Calculated properties

| Formula | Symmetry | Theory | Remark | Largest principal effective mass of holes [m_0] |
|---|---|---|---|---|
| GaSeBr | Pmn21, No. 31 | a calculation of effective masses (r2SCAN on HSE06+D3's structure, without spin-orbit coupling) | or more | 50 |
| Li4Ge5O12 | C2/c, No. 15 | r2SCAN meta-GGA | or more | 50 |